Relaxed structures from a DFT study of a Ga vacancy near the interface of Si3N4 on the polar faces of Al0.25Ga0.75N

They can include metastable forms and reference structures, such as a clean host or a free molecule. Learned potentials proposed many of the starting structures, and made any amorphous part.

A periodic cell (Al20Ga54H21N146Si50, charge +3, net moment 2 μB), relaxed in r2SCAN:
291
Lattice="11.4786 0 0 -0.4415 11.4701 0 -0.3003 -0.2072 23.7841" pbc="T T T"
H 7.243 10.328 0.023
N 10.191 1.197 0.472
N 0.045 6.623 0.53
N 9.173 4.399 0.679
N 6.984 1.98 0.792
N 3.826 2.711 0.837
N 0.747 3.515 0.835
N 6.085 5.025 0.771
N 2.119 8.893 0.835
N 10.56 9.681 0.802
N 4.296 11.079 0.778
N 1.63 0.412 0.946
N 8.301 7.367 0.934
N 5.236 8.041 0.915
N 3.096 5.798 0.953
N 7.456 10.423 1.006
Ga 8.742 2.485 1.226
Al 0.399 1.674 1.349
Ga 10.16 7.855 1.284
Al 9.245 10.964 1.296
Ga 6.521 0.279 1.417
Ga 3.35 0.891 1.433
Ga 5.677 3.184 1.389
Ga 10.954 4.867 1.391
Ga 7.831 5.554 1.42
Al 4.756 6.266 1.442
Ga 1.787 7.045 1.371
Al 0.833 10.183 1.404
Ga 2.57 4.09 1.452
Ga 6.973 8.64 1.521
Ga 3.888 9.331 1.488
N 8.784 2.501 3.25
N 9.221 10.924 3.22
N 0.351 1.741 3.272
N 10.961 4.835 3.302
N 10.129 7.833 3.259
N 0.851 10.062 3.319
N 6.518 0.199 3.373
N 3.481 0.945 3.387
N 5.655 3.319 3.358
N 2.568 4.048 3.406
N 7.83 5.545 3.381
N 4.822 6.324 3.373
N 1.73 7.105 3.366
N 3.895 9.313 3.422
N 6.958 8.602 3.47
Ga 8.37 7.346 3.765
Ga 1.672 0.426 3.911
Ga 10.096 1.224 3.928
Ga 6.991 2.01 3.907
Ga 9.218 4.263 3.919
Al 3.029 5.822 3.912
Ga 10.541 9.63 3.937
Ga 7.46 10.447 3.939
Ga 3.89 2.745 3.974
Ga 0.798 3.505 3.956
Al 6.076 5.053 3.951
Ga -0.032 6.595 4.023
Al 5.205 8.068 3.991
Al 2.125 8.843 3.983
Ga 4.333 11.137 4.023
N 1.679 0.414 5.9
N 10.086 1.205 5.895
N 6.978 1.964 5.896
N 3.881 2.736 5.928
N 0.77 3.498 5.922
N 9.257 4.271 5.888
N 6.103 5.05 5.851
N 3.007 5.834 5.853
N 0.021 6.457 5.92
N 8.604 7.426 5.921
N 5.179 8.118 5.888
N 2.147 8.834 5.895
N 10.496 9.654 5.861
N 7.413 10.477 5.913
N 4.363 11.117 5.988
Al 6.524 0.24 6.521
Ga 3.431 0.943 6.548
Ga 0.383 1.703 6.542
Ga 8.761 2.454 6.498
Ga 5.64 3.232 6.523
Ga 2.552 4.041 6.504
Al 10.997 4.785 6.496
Ga 7.842 5.347 6.522
Ga 4.752 6.307 6.518
Al 1.683 7.079 6.463
N 9.575 7.735 6.535
Ga 6.802 8.816 6.548
Al 3.844 9.369 6.514
Ga 0.769 10.078 6.525
Ga 9.224 10.883 6.532
N 6.538 0.205 8.432
N 8.747 2.496 8.447
N 10.981 4.761 8.411
N 7.827 5.546 8.413
N 1.724 7.095 8.376
N 6.946 8.622 8.435
N 3.914 9.319 8.409
N 3.424 0.991 8.522
N 0.41 1.678 8.532
N 5.628 3.28 8.486
N 2.606 3.996 8.483
N 4.824 6.309 8.479
N 0.834 10.168 8.528
N 9.207 10.895 8.502
Ga 9.206 4.287 9.04
Ga 0.055 6.483 9.026
Ga 8.245 7.329 9.014
Al 5.191 8.078 9.041
Ga 10.079 1.254 9.117
Ga 6.972 1.991 9.094
Al 3.895 2.745 9.098
Ga 0.854 3.479 9.135
Al 6.082 5.017 9.06
Ga 3.026 5.789 9.093
Ga 2.151 8.849 9.126
Ga 7.427 10.426 9.112
Ga 4.306 11.127 9.066
Al 1.734 0.457 9.167
Ga 10.61 9.914 9.325
N 9.187 4.311 10.948
N 6.13 5.001 10.945
N -0.029 6.647 10.92
N 8.356 7.387 10.893
N 5.212 8.081 10.916
N 3.904 2.759 11.004
N 2.96 5.829 11.048
N 4.263 11.042 11.005
N 1.683 0.445 11.09
N 10.062 1.292 11.058
N 7.035 1.978 11.062
N 0.816 3.49 11.138
N 2.18 8.801 11.086
N 7.431 10.41 11.055
N 10.559 9.777 11.257
Ga 10.957 4.854 11.534
Ga 6.456 0.167 11.595
Al 8.779 2.575 11.586
Ga 5.67 3.221 11.633
Ga 7.861 5.612 11.589
Ga 4.782 6.268 11.564
Ga 10.101 7.909 11.601
Ga 6.976 8.604 11.569
Al 3.93 9.266 11.617
Ga 3.473 0.958 11.716
Al 0.349 1.696 11.664
Al 1.673 7.072 11.679
Ga 2.608 4.037 11.774
Ga 9.107 11.047 11.819
Ga 0.975 10.123 11.911
H 0.225 1.499 13.24
H 3.677 1.107 13.287
N 6.113 0.011 13.425
N 8.938 2.947 13.386
N 10.783 5.208 13.443
N 6.976 8.274 13.438
N 8.068 5.775 13.491
N 4.993 6.106 13.46
N 1.395 7.133 13.546
N 9.989 7.819 13.482
N 4.056 8.69 13.555
N 5.589 3.135 13.749
N 2.985 4.23 13.691
N 9.042 -0.012 13.808
N 1.57 9.819 13.82
H 6.569 3.383 13.945
H -0.031 4.539 13.868
Si 9.139 4.568 13.94
Si 8.393 7.42 14.013
H 4.257 9.621 13.958
Si -0.221 6.843 14.123
Si 5.485 7.623 14.051
Si 4.601 4.651 14.239
H 0.448 2.669 14.296
Si 2.384 8.334 14.327
H 9.346 10.972 14.373
Si 5.656 1.34 14.459
Si 6.976 11.172 14.491
Si 8.857 1.724 14.571
N 0.536 3.42 14.995
Si 0.893 10.604 15.113
N 7.287 1.376 15.155
Si 2.132 3.949 15.159
N 1.535 0.811 15.366
N 10.67 10.658 15.529
N 9.19 4.328 15.605
N 8.462 7.862 15.71
N 4.668 0.507 15.757
N 10.108 1.847 15.766
N 3.317 2.796 15.765
N 5.688 7.657 15.754
N 6.586 10.174 15.788
N -0.391 6.8 15.865
Si 10.605 3.471 16.038
N 4.732 4.844 15.959
N 2.808 8.044 16.007
Si -0.098 0.813 16.143
Si 3.032 1.175 16.124
H 9.021 5.117 16.216
N 1.949 5.289 16.258
Si 7.035 8.588 16.308
N 1.281 10.022 16.742
Si 9.799 7.591 16.757
Si 4.373 7.944 16.752
Si 5.276 10.877 16.786
H 6.459 2.086 16.947
Si 4.582 3.372 16.871
Si 0.485 5.771 17.019
Si 3.446 5.421 17.063
Si -0.37 10.201 17.155
N 4.236 9.595 17.368
N 11.077 4.22 17.47
Si 2.503 9.173 17.46
N 5.715 2.373 17.589
H 6.81 6.042 17.691
N 2.604 1.358 17.775
N 10.292 8.922 17.794
N -0.131 0.323 17.862
N 9.397 6.437 17.945
N 6.852 0.125 18.033
N 3.493 4.006 18.044
N 4.065 6.716 17.957
N 7.078 8.768 18.014
H 1.949 0.663 18.115
N 0.597 6.761 18.444
H 8.738 2.144 18.524
Si 7.925 5.99 18.651
Si 7.372 10.363 18.743
Si 2.669 2.728 18.804
Si 10.061 3.889 18.915
Si 5.918 1.273 19.03
N 9.649 2.209 18.97
N 8.356 4.428 19.198
Si 10.563 6.516 19.237
N 2.109 8.853 19.186
Si 10.362 0.689 19.281
N 8.979 10.677 19.355
Si 10.106 9.302 19.501
Si 6.501 8.127 19.582
Si 4.275 6.29 19.689
N 4.983 -0.066 19.814
N 1.3 3.027 19.819
Si 1.603 7.273 19.793
N 10.932 4.98 19.934
N 3.829 2.299 19.963
N 5.417 4.902 20.008
N 2.563 5.86 20.115
N 7.496 6.859 20.105
N 4.892 7.929 20.133
N 6.405 2.478 20.239
N 9.888 7.777 20.178
N 6.643 9.755 20.18
N 2.141 0.326 20.343
Si 7.117 4.044 20.299
Si 1.716 10.069 20.43
Si 1.126 4.654 20.471
N -0.028 9.888 20.453
Si 3.773 0.738 20.65
Si 4.898 3.369 20.621
Si 4.78 9.736 20.666
Si 1.124 1.592 20.909
N 10.986 0.935 20.995
H -0.39 10.697 20.977
Si 8.687 7.37 21.335
N 0.698 7.365 21.404
H 0.168 8.237 21.374
N 3.132 9.885 21.528
Si 7.257 10.091 21.783
N 8.364 0.279 22.013
N 7.342 4.327 22.037
N 0.779 4.826 22.183
N 9.545 6.027 22.219
N 8.192 8.736 22.196
H 7.556 0.831 22.326
N 4.068 0.945 22.328
N 4.502 3.648 22.271
N 5.525 10.146 22.27
Si 9.802 1.255 22.37
N 1.665 2.292 22.392
N 10.104 3.035 22.375
H 5.46 6.143 22.397
Si -0.162 6.236 22.494
Si 8.956 4.402 22.685
Si 5.758 4.753 22.797
Si 4.043 10.83 22.811
Si 3.415 2.412 22.899
Si 0.367 3.346 22.895
H 1.897 8.668 23.597
H 10.216 9.463 23.561
H 7.935 7.328 23.705
H 4.967 7.895 23.678

A periodic cell (Al20Ga54H21N146Si50, charge +1), relaxed in r2SCAN:
291
Lattice="11.4786 0 0 -0.4415 11.4701 0 -0.3003 -0.2072 23.7841" pbc="T T T"
H 7.238 10.346 0.017
N 10.192 1.199 0.474
N 0.045 6.624 0.529
N 9.173 4.4 0.676
N 6.984 1.982 0.792
N 3.826 2.712 0.836
N 0.747 3.517 0.835
N 6.084 5.026 0.767
N 2.119 8.896 0.831
N 10.56 9.685 0.798
N 4.298 11.078 0.78
N 1.63 0.415 0.942
N 3.097 5.8 0.945
N 8.301 7.37 0.926
N 5.234 8.042 0.91
N 7.455 10.429 1.001
Ga 8.742 2.488 1.23
Ga 10.161 7.858 1.283
Al 9.245 10.968 1.297
Ga 6.52 0.283 1.421
Ga 3.35 0.892 1.434
Al 0.4 1.676 1.352
Ga 5.676 3.188 1.39
Ga 10.953 4.868 1.39
Ga 7.83 5.555 1.415
Al 4.756 6.266 1.442
Ga 1.789 7.046 1.369
Al 0.835 10.187 1.404
Ga 2.571 4.094 1.454
Ga 6.971 8.645 1.511
Ga 3.887 9.333 1.491
N 8.784 2.507 3.249
N 9.219 10.931 3.215
N 0.353 1.747 3.271
N 10.959 4.838 3.297
N 10.128 7.841 3.253
N 0.856 10.068 3.313
N 6.518 0.205 3.373
N 3.482 0.951 3.386
N 5.656 3.325 3.357
N 2.568 4.055 3.406
N 7.828 5.548 3.37
N 4.822 6.329 3.371
N 1.733 7.111 3.359
N 3.897 9.317 3.421
N 6.956 8.608 3.455
Ga 8.365 7.35 3.754
Ga 1.673 0.431 3.922
Ga 10.096 1.229 3.935
Ga 6.992 2.016 3.916
Ga 9.216 4.271 3.928
Al 3.028 5.829 3.923
Ga 10.545 9.641 3.943
Ga 7.46 10.45 3.945
Ga 3.89 2.751 3.981
Ga 0.796 3.512 3.966
Al 6.078 5.058 3.958
Ga -0.031 6.6 4.019
Al 5.208 8.074 3.997
Al 2.125 8.848 3.989
Ga 4.333 11.143 4.03
N 1.684 0.429 5.9
N 10.086 1.217 5.893
N 6.979 1.971 5.897
N 3.882 2.746 5.929
N 0.767 3.51 5.924
N 9.255 4.282 5.888
N 6.107 5.057 5.852
N 3.007 5.846 5.855
N 0.028 6.458 5.904
N 8.577 7.425 5.879
N 5.187 8.127 5.887
N 2.151 8.841 5.892
N 10.507 9.686 5.851
N 7.412 10.48 5.91
N 4.363 11.125 5.987
Al 6.526 0.245 6.529
Ga 8.764 2.464 6.513
Ga 5.641 3.242 6.535
Ga 2.551 4.052 6.517
Al 10.997 4.801 6.517
Ga 4.754 6.317 6.532
Al 1.675 7.089 6.482
N 9.563 7.718 6.469
Al 3.849 9.373 6.523
Ga 0.772 10.09 6.54
Ga 9.227 10.892 6.543
Ga 3.431 0.953 6.563
Ga 0.383 1.713 6.556
Ga 7.841 5.35 6.554
Ga 6.809 8.82 6.576
N 6.538 0.213 8.432
N 10.98 4.805 8.42
N 7.848 5.585 8.429
N 1.688 7.108 8.382
N 6.987 8.611 8.448
N 3.931 9.32 8.411
N 3.416 0.997 8.526
N 0.411 1.699 8.531
N 8.755 2.498 8.453
N 5.634 3.297 8.489
N 2.605 4.009 8.481
N 4.819 6.319 8.48
N 0.824 10.169 8.526
N 9.215 10.891 8.5
Ga 9.213 4.302 9.044
Ga -0.094 6.642 9.004
Ga 8.459 7.399 9.008
Al 5.226 8.079 9.049
Ga 10.091 1.231 9.12
Ga 6.976 2.001 9.101
Al 3.892 2.759 9.105
Ga 0.84 3.52 9.138
Al 6.101 5.048 9.067
Ga 2.994 5.816 9.094
Ga 2.15 8.853 9.121
Ga 7.436 10.426 9.111
Ga 4.304 11.133 9.072
Al 1.71 0.448 9.171
Ga 10.559 9.7 9.244
N 6.131 5.006 10.946
N -0.029 6.654 10.937
N 8.357 7.388 10.915
N 5.216 8.089 10.92
N 3.902 2.768 11.001
N 9.19 4.313 10.954
N 2.96 5.845 11.036
N 4.262 11.05 11.007
N 1.683 0.452 11.091
N 10.063 1.294 11.058
N 7.036 1.983 11.064
N 0.814 3.497 11.133
N 2.183 8.81 11.082
N 7.429 10.414 11.055
N 10.557 9.764 11.241
Ga 10.966 4.871 11.527
Ga 6.458 0.171 11.601
Al 8.782 2.579 11.587
Ga 5.666 3.23 11.642
Ga 7.862 5.625 11.587
Ga 4.778 6.273 11.566
Ga 10.103 7.906 11.627
Ga 6.987 8.596 11.569
Al 3.93 9.27 11.617
Ga 3.47 0.971 11.714
Al 0.35 1.706 11.659
Al 1.666 7.076 11.675
Ga 2.602 4.059 11.791
Ga 9.123 11.035 11.793
Ga 0.956 10.123 11.891
H 0.225 1.498 13.233
H 3.694 1.118 13.287
N 6.094 0.013 13.428
N 8.942 2.945 13.388
N 10.795 5.202 13.45
N 6.982 8.278 13.448
N 8.078 5.772 13.495
N 5.008 6.11 13.456
N 1.391 7.152 13.544
N 9.993 7.819 13.509
N 4.059 8.694 13.557
N 5.578 3.142 13.728
N 2.953 4.277 13.659
N 9.025 -0.007 13.808
N 1.576 9.832 13.818
H 6.55 3.395 13.944
H -0.014 4.533 13.87
Si 9.15 4.566 13.938
Si 8.396 7.415 14.017
Si 5.489 7.618 14.048
H 4.261 9.626 13.958
Si -0.211 6.839 14.125
Si 4.555 4.656 14.218
H 0.444 2.647 14.296
Si 2.383 8.341 14.32
H 9.325 10.971 14.367
Si 5.611 1.346 14.463
Si 6.958 11.182 14.493
Si 8.841 1.724 14.574
N 0.55 3.391 14.999
Si 2.172 3.897 15.123
Si 0.894 10.604 15.113
N 7.265 1.385 15.153
N 1.524 0.805 15.378
N 10.667 10.647 15.533
N 9.204 4.321 15.603
N 3.373 2.737 15.707
N 8.462 7.853 15.72
N 4.66 0.464 15.773
N 10.097 1.836 15.771
N 5.688 7.654 15.757
N 6.588 10.174 15.792
N 4.71 4.835 15.947
N -0.383 6.788 15.873
Si 10.618 3.457 16.03
N 2.806 8.043 16.006
Si -0.101 0.806 16.142
Si 3.022 1.177 16.145
H 9.04 5.11 16.214
N 1.95 5.252 16.247
Si 7.034 8.586 16.303
Si 4.54 3.343 16.843
Si 9.804 7.58 16.755
Si 4.369 7.926 16.751
N 1.281 10.018 16.75
Si 5.267 10.861 16.784
H 6.432 2.07 16.938
Si 0.5 5.747 17.01
Si 3.442 5.392 17.056
Si -0.371 10.194 17.154
N 4.241 9.573 17.387
N 11.075 4.205 17.472
Si 2.505 9.163 17.456
N 5.698 2.366 17.588
H 6.809 6.039 17.693
N 2.593 1.349 17.791
N 10.297 8.912 17.797
N -0.147 0.311 17.864
N 9.397 6.428 17.945
N 6.851 0.117 18.037
N 4.053 6.699 17.954
N 7.08 8.763 18.014
N 3.492 4.002 18.056
H 2.033 0.613 18.195
N 0.604 6.743 18.445
H 8.744 2.134 18.503
Si 7.925 5.986 18.65
Si 7.37 10.355 18.742
Si 2.668 2.729 18.794
Si 10.06 3.881 18.911
Si 5.915 1.273 19.016
N 9.64 2.2 18.982
N 8.352 4.422 19.199
Si 10.565 6.507 19.229
N 2.106 8.845 19.192
Si 10.358 0.679 19.278
N 8.976 10.665 19.366
Si 10.108 9.291 19.501
Si 6.498 8.119 19.576
Si 4.271 6.274 19.678
N 4.978 -0.068 19.817
N 1.293 3.021 19.823
Si 1.605 7.263 19.795
N 10.927 4.973 19.936
N 3.806 2.3 19.984
N 5.422 4.9 20.025
N 2.562 5.854 20.13
N 7.495 6.855 20.104
N 4.89 7.919 20.131
N 6.397 2.473 20.239
N 9.896 7.766 20.176
N 6.638 9.747 20.181
Si 7.106 4.041 20.294
N 2.139 0.313 20.366
Si 1.715 10.058 20.438
Si 1.125 4.648 20.467
N -0.03 9.882 20.458
Si 4.891 3.366 20.615
Si 3.771 0.738 20.653
Si 4.779 9.73 20.662
Si 1.124 1.591 20.907
N 10.984 0.931 20.999
H -0.39 10.697 20.973
Si 8.69 7.366 21.325
N 0.705 7.364 21.415
H 0.164 8.229 21.375
N 3.134 9.871 21.536
Si 7.258 10.082 21.778
N 8.366 0.273 22.016
N 7.343 4.32 22.037
N 0.776 4.822 22.183
N 9.545 6.024 22.219
N 8.197 8.731 22.192
H 7.556 0.825 22.326
N 4.068 0.939 22.334
N 4.503 3.645 22.273
N 5.528 10.14 22.271
Si 9.804 1.252 22.365
N 1.664 2.289 22.396
N 10.104 3.032 22.377
H 5.466 6.145 22.399
Si -0.161 6.235 22.491
Si 8.956 4.399 22.681
Si 5.758 4.751 22.789
Si 4.044 10.823 22.81
Si 3.416 2.409 22.896
Si 0.368 3.344 22.894
H 1.899 8.671 23.593
H 10.215 9.467 23.557
H 7.939 7.332 23.696
H 4.958 7.895 23.672

A periodic cell (Al20Ga54H21N146Si50, net moment 1 μB), relaxed in r2SCAN:
291
Lattice="11.4786 0 0 -0.4415 11.4701 0 -0.3003 -0.2072 23.7841" pbc="T T T"
H 7.413 10.223 0.057
N 10.191 1.159 0.502
N 0.021 6.607 0.57
N 9.161 4.378 0.686
N 6.984 1.943 0.783
N 3.817 2.681 0.84
N 0.742 3.487 0.845
N 6.078 4.996 0.772
N 4.292 11.051 0.778
N 3.087 5.779 0.942
N 5.245 8.019 0.93
N 2.104 8.874 0.881
N 10.544 9.62 0.904
N 1.616 0.362 0.994
N 8.303 7.337 0.952
N 7.488 10.377 1.053
Ga 8.736 2.462 1.246
Ga 6.537 0.232 1.409
Ga 3.345 0.859 1.449
Al 0.397 1.647 1.375
Ga 5.678 3.151 1.394
Ga 10.944 4.84 1.41
Al 4.75 6.241 1.449
Ga 1.776 7.017 1.4
Ga 10.116 7.803 1.445
Al 9.263 10.927 1.39
Ga 2.568 4.072 1.463
Ga 7.824 5.541 1.458
Ga 3.89 9.302 1.502
Al 0.809 10.14 1.486
Ga 6.992 8.583 1.593
N 0.349 1.719 3.29
N 8.785 2.467 3.255
N 10.954 4.807 3.309
N 9.243 10.874 3.323
N 6.522 0.165 3.367
N 3.468 0.914 3.399
N 5.644 3.274 3.351
N 2.564 4.027 3.409
N 7.8 5.49 3.371
N 4.812 6.298 3.367
N 1.723 7.088 3.378
N 10.032 7.765 3.427
N 3.879 9.295 3.429
N 0.795 10.022 3.416
N 6.941 8.567 3.501
Ga 1.66 0.404 3.95
Ga 6.989 1.977 3.922
Ga 9.2 4.251 3.938
Al 3.028 5.803 3.931
Ga 10.096 1.21 3.965
Ga 3.884 2.72 3.99
Ga 0.792 3.492 3.979
Al 6.062 5.011 3.964
Al 5.193 8.045 4.016
Al 2.123 8.817 4.022
Ga 7.445 10.399 3.981
Ga 4.335 11.114 4.036
Ga -0.038 6.555 4.094
Ga 10.502 9.527 4.069
Ga 8.259 7.246 4.178
N 6.104 5.009 5.845
N 3.047 5.816 5.848
N 1.673 0.396 5.925
N 10.096 1.215 5.917
N 6.993 1.93 5.897
N 3.891 2.722 5.932
N 0.78 3.479 5.931
N 9.251 4.309 5.884
N 0.115 6.42 5.943
N 5.193 8.111 5.894
N 2.185 8.833 5.918
N 7.432 10.416 5.933
N 4.372 11.114 5.989
N 10.498 9.521 6.191
Ga 7.881 5.647 6.378
Al 6.545 0.194 6.532
Ga 8.754 2.519 6.505
Ga 5.672 3.239 6.522
Ga 2.565 4.042 6.509
Al 11.008 4.802 6.496
Ga 4.791 6.294 6.506
Al 1.735 7.054 6.471
Ga 7.004 8.587 6.459
Al 3.907 9.353 6.531
Ga 3.448 0.945 6.567
Ga 0.394 1.709 6.581
Ga 0.88 10.088 6.638
Ga 9.169 10.954 6.607
N 9.844 8.411 6.845
N 10.127 8.143 8.241
N 7.862 5.63 8.343
N 6.549 0.233 8.434
N 8.76 2.543 8.446
N 10.999 4.819 8.402
N 1.774 7.131 8.369
N 6.969 8.643 8.403
N 3.949 9.35 8.419
N 3.446 1.03 8.532
N 5.654 3.31 8.481
N 2.625 4.026 8.477
N 4.847 6.333 8.465
N 9.21 10.985 8.536
N 0.433 1.723 8.553
N 0.904 10.237 8.586
Ga -0.02 6.664 8.861
Ga 8.354 7.416 8.94
Ga 9.206 4.36 8.98
Al 6.14 5.068 9.008
Al 5.243 8.102 9.01
Ga 10.094 1.302 9.126
Ga 6.991 2.02 9.085
Al 3.92 2.789 9.096
Ga 0.856 3.554 9.124
Ga 3.04 5.83 9.077
Ga 2.192 8.874 9.132
Ga 7.435 10.432 9.084
Ga 4.323 11.155 9.068
Al 1.755 0.504 9.201
Ga 10.605 9.827 9.226
N -0.028 6.718 10.834
N 9.198 4.351 10.91
N 6.158 5.04 10.908
N 8.389 7.43 10.854
N 5.234 8.114 10.899
N 3.921 2.804 10.999
N 2.976 5.874 11.025
N 7.443 10.435 11.04
N 4.275 11.078 11.008
N 1.713 0.504 11.127
N 10.081 1.338 11.064
N 7.051 2.006 11.055
N 0.825 3.544 11.123
N 2.203 8.841 11.09
N 10.578 9.81 11.218
Ga 10.97 4.933 11.458
Ga 7.887 5.666 11.541
Ga 4.8 6.295 11.537
Ga 7.006 8.618 11.541
Ga 6.479 0.193 11.587
Al 8.793 2.621 11.562
Ga 5.693 3.271 11.619
Al 1.666 7.105 11.633
Ga 10.122 7.95 11.584
Al 3.954 9.292 11.607
Ga 3.509 1.012 11.714
Al 0.362 1.758 11.662
Ga 2.612 4.095 11.776
Ga 9.133 11.071 11.766
Ga 0.974 10.158 11.883
H 0.23 1.551 13.236
H 3.811 1.178 13.302
N 6.097 0.008 13.412
N 8.943 2.972 13.368
N 10.803 5.233 13.402
N 5.018 6.122 13.437
N 6.988 8.295 13.425
N 8.091 5.802 13.457
N 1.391 7.173 13.514
N 10.001 7.846 13.475
N 4.067 8.707 13.547
N 5.582 3.169 13.711
N 2.956 4.295 13.651
N 9.022 0.02 13.795
H -0.002 4.562 13.806
N 1.581 9.851 13.817
H 6.552 3.412 13.944
Si 9.16 4.594 13.901
H 4.271 9.638 13.95
Si 8.404 7.439 13.989
Si 5.497 7.631 14.028
Si -0.209 6.861 14.099
Si 4.559 4.672 14.202
H 0.438 2.672 14.274
Si 2.387 8.355 14.299
H 9.321 10.998 14.35
Si 5.577 1.35 14.419
Si 6.956 11.205 14.483
Si 8.829 1.75 14.551
N 0.546 3.414 14.981
N 7.248 1.407 15.125
Si 2.169 3.912 15.109
Si 0.889 10.613 15.112
N 1.513 0.816 15.374
N 10.661 10.656 15.529
N 9.212 4.353 15.569
N 3.363 2.745 15.696
N 5.689 7.666 15.741
N 8.465 7.869 15.7
N 4.648 0.466 15.759
N 10.088 1.855 15.756
N 6.587 10.189 15.781
N 4.704 4.843 15.938
N -0.385 6.802 15.855
Si 10.614 3.477 16.006
N 2.803 8.05 15.989
Si -0.116 0.818 16.133
Si 3.014 1.185 16.137
H 9.044 5.138 16.184
N 1.944 5.262 16.241
Si 7.034 8.599 16.289
Si 9.801 7.589 16.743
Si 4.367 7.931 16.736
N 1.274 10.024 16.749
Si 4.532 3.349 16.831
Si 5.259 10.869 16.77
H 6.413 2.066 16.92
Si 3.437 5.397 17.049
Si 0.492 5.758 16.999
Si -0.378 10.204 17.151
Si 2.5 9.162 17.446
N 4.237 9.577 17.376
N 11.063 4.213 17.458
N 5.686 2.366 17.576
H 6.801 6.045 17.686
N 2.585 1.357 17.785
N 10.29 8.918 17.791
N -0.161 0.321 17.858
N 9.389 6.436 17.933
N 4.048 6.705 17.945
N 6.842 0.121 18.03
N 3.484 4.006 18.048
N 7.075 8.768 18.003
H 2.032 0.617 18.19
N 0.593 6.747 18.441
H 8.735 2.136 18.505
Si 7.918 5.99 18.642
Si 7.36 10.36 18.737
Si 2.662 2.735 18.793
Si 10.052 3.883 18.9
Si 5.903 1.276 19.008
N 9.633 2.204 18.979
N 8.343 4.426 19.19
Si 10.555 6.508 19.224
N 2.098 8.842 19.185
Si 10.349 0.682 19.279
N 8.967 10.668 19.361
Si 10.098 9.29 19.496
Si 6.492 8.122 19.569
Si 4.262 6.275 19.673
N 4.967 -0.068 19.808
N 1.286 3.023 19.827
Si 1.591 7.263 19.798
N 10.916 4.972 19.93
N 3.8 2.298 19.98
N 5.41 4.899 20.021
N 2.552 5.856 20.13
N 7.487 6.857 20.098
N 4.883 7.92 20.121
N 6.389 2.474 20.228
N 9.884 7.765 20.174
N 6.63 9.749 20.174
Si 7.1 4.043 20.293
N 2.13 0.312 20.359
N -0.038 9.88 20.448
Si 1.706 10.056 20.43
Si 1.107 4.647 20.478
Si 3.762 0.735 20.65
Si 4.883 3.365 20.615
Si 4.768 9.729 20.656
Si 1.114 1.587 20.908
N 10.975 0.924 20.999
H -0.398 10.691 20.967
Si 8.68 7.363 21.33
N 0.687 7.356 21.425
H 0.146 8.22 21.384
N 3.122 9.865 21.526
Si 7.239 10.082 21.781
N 8.353 0.266 22.028
N 7.336 4.31 22.035
N 0.752 4.813 22.194
N 9.531 6.015 22.225
N 8.186 8.734 22.188
N 4.058 0.924 22.331
N 4.496 3.63 22.274
N 5.513 10.133 22.263
H 7.553 0.813 22.371
Si 9.797 1.23 22.387
N 1.654 2.276 22.4
N 10.095 3.01 22.393
H 5.459 6.125 22.406
Si -0.181 6.23 22.523
Si 8.944 4.385 22.698
Si 5.753 4.733 22.804
Si 4.032 10.808 22.811
Si 3.41 2.393 22.903
Si 0.357 3.328 22.907
H 1.851 8.674 23.641
H 7.975 7.302 23.726
H 4.996 7.885 23.695
H 10.186 9.367 23.664
